DFT results

HSE06 gives BaLaSbO (space group P4/nmm) a calculated minimum vertical gap between the valence and conduction bands of 0.55 eV and a calculated band gap with SOC of 0.34 eV.
r2SCAN gives Hf2ZnGeSb2 (space group P-4m2) a net magnetization of 0.00 μB per atom.
r2SCAN gives TiMnAl (space group P3m1) a net magnetization of 0.64 μB per atom.
r2SCAN gives L12 Pt3Ge a bulk modulus K of 229 GPa.
r2SCAN predicts that VMn2Ir3Au2 (space group Pmma) has a cell volume per atom of 14.9 A^3/atom.
r2SCAN predicts that the (100) surface of Ba5Ge3O (space group P4/ncc) (remark: on (100), with the saddle 0.04 eV below the gas) has a r2SCAN activation energy for NH3 dissociation from the gas phase of 0.00 eV.
r2SCAN+U gives Mg35Mn4GeO40 (space group Cm) (remark: or more) a m*_e along the heaviest axis of 50 m_e and a hole effective mass in the heaviest direction of 50 m_e.
r2SCAN+rVV10 predicts that Cs3Bi5O9 (space group P31m) has a net magnetization of 0.00 μB per atom.
r2SCAN predicts that Ta3Hg (space group P4/nmm) has a net magnetization of 0.00 μB per atom.
PBEsol predicts that ZnTeO4 (space group P4/m) has a net magnetization of 0.00 μB per atom.
r2SCAN gives SrBe4O5 (space group C2) an E_f of -2.96 eV/atom.
r2SCAN predicts that CaAu2Zr3O8 (space group P-3m1) has a density ρ of 7.27 g/cm^3 and a cohesion energy of 6.32 eV/atom.
r2SCAN predicts that Hf3Nb2Sb3 (space group I4cm) has a G-modulus of 51 GPa and a modulus of elasticity of 135 GPa.
DD-r2SCANH with spin-orbit coupling predicts that CsAcTa2O7 (space group P4/mmm) has a lowest direct band-to-band transition energy minus band gap in DD-r2SCANH of 0.12 eV.
r2SCAN predicts that the (111) surface of NaBa2OsO6 (space group Fm-3m) has a surface energy per unit area of 0.74 J/m2.
r2SCAN+rVV10 gives LiGaAlSbO6 (space group Pna2_1) a calculated energy band gap of 3.26 eV.